Simulation summary

β-silicon nitride, silicon monovacancy (V_{Si}), charge 0, spin 1, about Cs symmetry, nucleus: N with 1 N at 1.50 Å and 2 Si at 1.73 to 1.77 Å, part of the defect, 3.86 Å from the atom with the most spin / r2SCAN on HSE06 geometries / quadrupole coupling eQVzz/h of ¹⁴N: 6.98 MHz / net spin on the atom (in its Voronoi cell): -0.001 electrons